{"formula": "diamond cubic silicon", "case": "substitutional Pt neighboring substitutional Te, total magnetization (μB): 1 for q = +1, 0 for q = 0", "xc": "r2SCAN", "remark": "the spin is unsure; such energies were too low in their lab check", "vertical luminescence energy for conduction-band electron capture, initial defect charge +1 [eV]": 0.20, "E_abs for electron photoemission to the conduction band from q = 0 (vertical) [eV]": 0.49, "vertical emission energy for radiative hole capture at charge state 0 [eV]": 0.29, "E_abs for hole photoemission to the valence band from q = +1 (vertical) [eV]": 0.57}
{"formula": "β-Ga2O3", "sg": "C2/m", "case": "As on Ga's site, on the Ga site with 4 O neighbours at a mean 1.84 Å, net spin 0 μB at charge +2 and 1 μB at charge +1", "xc": "DD-r²SCAN", "remark": "one charge is never the lowest (negative U); the host also self-traps holes; such values missed their lab check", "vertical emission energy for radiative hole capture at charge state +1 [eV]": 2.00}
{"formula": "cubic Y2O3", "sg": "Ia-3", "case": "vacancy of Y, on the Y site with 6 O neighbours at a mean 2.28 Å, net spin 2 μB at charge +1 and 1 μB at charge 0", "xc": "r2SCAN", "remark": "such energies were too low in their lab check", "vertical luminescence energy for conduction-band electron capture, initial defect charge +1 [eV]": 3.79}
{"formula": "zincblende gallium antimonide", "case": "vanadium-on-Ga substitution, total magnetization (μB): 2 for q = 0, 3 for q = -1", "xc": "HSE06", "remark": "such energies were too low in their lab check", "vertical luminescence energy for conduction-band electron capture, initial defect charge 0 [eV]": 0.13, "E_abs for electron photoemission to the conduction band from q = -1 (vertical) [eV]": 0.39, "vertical emission energy for radiative hole capture at charge state -1 [eV]": 0.38, "E_abs for hole photoemission to the valence band from q = 0 (vertical) [eV]": 0.64}